First-principles data

β-ZrF₄ (100) facet, reaction Zr(acac)3* + F* → Zr vacancy + ZrF(acac)3(g) at a top Zr atom (originally bonded to 6 F), cell area 1.54 nm² by HSE06-D3(BJ)//r²SCAN+rVV10 (remark: not checked against measurements; a state may be metastable; crowded by its periodic images) -> energy to desorb the etch product 4.09 eV
pristine RuAl (110) facet, C atom (bonded to 3 H and C; one of 2 alike) of intact adsorbed HNEt2, coverage 1.00 × 10¹⁴ cm⁻² by r²SCAN+rVV10 -> shortest C-H bond distance 1.09 Å, maximum bond distance r_max(C–H) 1.11 Å, d(C–C) 1.51 Å, z − z(top heavy atom of the adsorbate-free surface) 3.0 Å
first transition state in the aqueous oxidation of the Ge-Ge bond of Ge(GeH3)2F-GeH3 (a cluster model of germanium) by H2O2, 3 further explicit waters, etchant at 1 mol/L, multistep oxidation; at this point: Ge-O forms and 2 H transfers by B3LYP-D4/C-PCM -> Ge–Ge_LG distance (LG: leaving group) 2.442 Å, imag. freq. (abs. value) 272 cm^-1, interatomic distance r(Ge-O) for the developing bond 2.191 Å, ∠(forming bond, bond to LG) 89 deg
amorphous In-Ga-Zn oxide (In:Ga:Zn = 3:1:2), In atom (bonded to 6 O; to 5 O without the defect; 3.45 Å from the defect) at interstitial H (charge -1; as H on metal; nearest metals Zn at 1.7 Å, Zn at 1.7 Å, In at 3.0 Å, In at 3.2 Å and Ga at 3.3 Å) by r2SCAN (remark: such values missed their lab check, which had only other elements; a learned potential made the glass; the structure isn't a minimum in HSE06; usually not the lowest form at this charge; includes a lasting rearrangement of the glass) -> nuclear quadrupole interaction constant C_Q(¹¹⁵In) 85 MHz, quadrupole asymmetry parameter η 0.11
Rh(acac)(CO)2 adsorbed on Rh(111) precovered with 7.6 O per nm², 1.57 nm² cell, acac: acetylacetonate by rev-vdW-DF2 (remark: the layer rearranges into a higher form than its reference, and a lower one may exist; the search may have missed a lower arrangement of the layer) -> minimum Rh-Rh bond length between adsorbate and surface 2.53 Å, minimum bond length from adsorbed-species carbon to surface rhodium 1.97 Å, length of the longest C-C bond within the adsorbed species 1.50 Å, longest Rh-O bond length in the adsorbate 2.13 Å, longest C-O bond length in the adsorbate 1.27 Å, longest Rh-C bond length in the adsorbate 2.02 Å
gaseous [BeF2]2 by PBE0-D3(BJ) -> permanent dipole moment 0.01 D, E(HOMO) -11.49 eV, computed frontier orbital energy gap 10.56 eV, E_ZPE 41.8 kJ/mol, standard molar entropy S°_m(298 K) 315 J/(mol K), ω of the strongest IR band (harmonic) 1282 cm^-1
polar Pca2₁ Hf₀.₅Zr₀.₅O₂ containing Gd on 6.25% of cation sites together with compensating O-site vacancies on 1.56% of O sites, biaxially strained (+1%) (001) film, single Hf₁₅Zr₁₅Gd₂O₆₃ SQS, coherent polarization reversal, O-crossing path through Pbcm (cation planes traversed) by r²SCAN+rVV10 (remark: 4f levels left out) -> volume per cation site (TS) 33.53 Å^3, computed energy gap (at the transition state) 3.77 eV
reaction Ru(tmm)(CO)3(g) + 2 N2H4(g) → Ru(s) + 2 C2H4(g) + 3 CO(g) + 3 H2(g) + 2 N2(g), tmm: trimethylenemethane by RPBE//rev-vdW-DF2 (remark: this method missed its lab check, putting depositions too far uphill) -> ZPE-uncorrected reaction energy (electronic energies only) 1.40 eV, reaction Gibbs energy at 200 °C with all gaseous species at partial pressures of 1 bar -4.32 eV, reaction Gibbs energy at 300 °C with all gaseous species at partial pressures of 1 bar -5.29 eV, reaction Gibbs energy at 400 °C with all gaseous species at partial pressures of 1 bar -6.27 eV
gaseous SbH2(SiMe3), name: dihydrido(trimethylsilyl)antimony by binary-encounter-Bethe (BEB) theory on Hartree-Fock orbitals with an ωB97M-V threshold (remark: not checked against measurements) -> ionization rate constant K_iz for Maxwellian electrons at T_e = 2 eV 7.5e-16 m³/s, ionization rate constant K_iz for Maxwellian electrons at T_e = 3 eV 5.1e-15 m³/s, ionization rate constant K_iz for Maxwellian electrons at T_e = 5 eV 2.9e-14 m³/s, ionization rate constant K_iz for Maxwellian electrons at T_e = 10 eV 1.4e-13 m³/s
magnesium- and niobium-codoped wurtzite GaN, with 4.17% and 2.08% of cation sites occupied, respectively, fully relaxed, single Ga₄₅Mg₂NbN₄₈ SQS, single domain by LDA (remark: not checked against measurements) -> elastic stiffness constant C11 350 GPa, elastic stiffness constant C12 137 GPa, elastic stiffness constant C13 103 GPa, elastic stiffness constant C33 380 GPa, elastic stiffness constant C44 91 GPa
amorphous SiO₂ bearing 4.1 fluorine atoms per square nanometer, C atom (in C3H6O; bonded to O and 2 C, and to O of the surface) of reacted acetone (inserted into a surface Si-O bond), coverage 0.69 × 10¹⁴ cm⁻² by HSE06 ΔSCF on r²SCAN+rVV10 geometries (remark: its lab check passed, but had no case like this; one small patch, and a learned potential made the glass; the surface is metastable, as it has a lower form; other products may be lower) -> E_B(C 1s) (adsorbate-free surface E_vac = 0, calibrated to one experimental line) 294.61 eV
a-HfO₂ with a surface OH coverage of 6.7 per nm², reaction C3H9OSi* + H2O → C3H10OSi + OH* at a full inhibitor layer of chlorotrimethylsilane (bound by SiMe3Cl + H* → SiC3H9* + HCl; 2.5 per nm²), cell footprint 1.19 nm², gas pressure set to 10 Pa by transition-state theory on r²SCAN+rVV10 (remark: this method missed its lab check on layers' densities and losses; one patch of a glass that a learned potential made) -> log10 k in s⁻¹ for the product desorption step at 250 °C 11.8, log10 of the probability of reaction per gas-surface collision at 250 °C -4.7